DFT results

## Ta1 Ti3 [I4/mmm], same cell size and shape as TaAl3
PBEsol+SOC results
electronic DOS in a window of about ±0.2 eV centered on the Fermi energy: 1.464 states/eV per atom
mean Fermi velocity ⟨vF⟩: 2.596 10⁵ m/s

## Sc2S [P-3m1], +2.4% uniaxial strain along [1-100]
TM results
electronic DOS in a window of about ±0.2 eV centered on the Fermi energy: 1.017 states/eV per atom
mean Fermi velocity ⟨vF⟩: 2.241 10⁵ m/s